alpha-quartz SiO2 [P3_221], complex formed by C incorporated on the O sublattice and a H interstitial (C_O–H_i), lowest-energy configuration for each charge state
functional: HSE06
remark: the supercell may bias an open shell's anisotropy; not checked against measurements
formation energy relative to the unstrained crystal at -1.5% hydrostatic volume strain, defect charge 0: 33 meV
formation energy relative to the unstrained crystal at +1.5% hydrostatic volume strain, defect charge 0: -30 meV
ΔE_form (-2% biaxial strain, (001) plane, q = 0): 88 meV
ΔE_form (+2% biaxial strain, (001) plane, q = 0): -73 meV
formation energy at -1% strain under [100] uniaxial stress relative to the unstrained crystal, charge state 0, energetically most favourable orientation: 6 meV
formation energy at +1% strain under [100] uniaxial stress relative to the unstrained crystal, charge state 0, energetically most favourable orientation: -40 meV

diamond cubic Si [Fd-3m], complex formed by a substitutional In dopant and a Cu interstitial (In_Si–Cu_i), lowest-energy configuration for each charge state
functional: HSE06
formation energy relative to the unstrained crystal at -1.5% hydrostatic volume strain, defect charge 0: 161 meV
formation energy relative to the unstrained crystal at +1.5% hydrostatic volume strain, defect charge 0: -156 meV
formation energy shift for q = 0 under -2% in-plane biaxial strain on (001), energetically preferred orientation: 248 meV
formation energy shift for q = 0 under +2% in-plane biaxial strain on (001), energetically preferred orientation: -278 meV
formation energy at -1% strain under [110] uniaxial stress relative to the unstrained crystal, charge state 0, energetically most favourable orientation: 55 meV
formation energy at +1% strain under [110] uniaxial stress relative to the unstrained crystal, charge state 0, energetically most favourable orientation: -65 meV